DFT results

We ran DFT-r2SCAN on Hg2 S3 Se3 Zn4 in P3m1, #156 ([0001] axis strained uniaxially by -1%) and found that its calculated E_g^dir is 0.960 eV.
When Al1 In4 P2 Sb3 in Cm, #8 (-0.5% (001) biaxial strain) is calculated with DFT-HSE06, the calculated E_g^dir is 0.743 eV.